Simulation summary

We ran r²SCAN on PdAg2Au (I4/mmm, tetragonal) and found that its ⟨ε2^inter⟩ (800–2500 nm) is 11.

When Sc2Rh5P2 (P4/mmm, tetragonal) is calculated with r²SCAN, the scandium 3d density of states at the Fermi energy per eV per scandium atom is 0.21, the rhodium 4d density of states at the Fermi energy per eV per rhodium atom is 0.46 and the phosphorus 3p density of states at the Fermi energy per eV per phosphorus atom is 0.13.

We ran r2SCAN+U on BiCoVO5 (P-1, triclinic) and found that its E_above_hull is 0.0 meV per atom, its density ρ is 6.07 g/cm³ and its formation energy per atom including spin-orbit coupling is -1.807 eV atom⁻¹.

We ran r2SCAN+rVV10 on Cs2Li2P2Se6 (C2/m, monoclinic) and found that its E_above_hull is 23 meV per atom, its cohesive energy (E_coh) is 3.26 eV atom⁻¹ and its density ρ is 3.80 g/cm³.